DFT results

At the DD-r²SCAN level, Ti on Hf's site next to interstitial H in monoclinic HfO2 [P21/c] (net spin 0 μB at charge -1 and 1 μB at charge -2, in a metastable form at charge -2) (remark: one charge is never the lowest (negative U); the pair isn't bound at some charges; such barriers missed their lab check, and real ones can be far lower) shows a classical capture barrier from the configuration-coordinate curves (electron capture at charge -1) of 0.10 eV and a Marcus capture barrier (electron capture at charge -1) of 0.07 eV.
According to DFT-HSE06, a nearest-neighbor Au_Si–Se_Si pair in Si-I (net spin 1 μB at charge 0 and 0 μB at charge -1) (remark: from an extrapolated curve; such barriers missed their lab check, and real ones can be far lower) has a classical capture barrier from the configuration-coordinate curves (electron capture at charge 0) of 0.00 eV and a classical capture barrier from the configuration-coordinate curves (hole capture at charge -1) of 1.10 eV.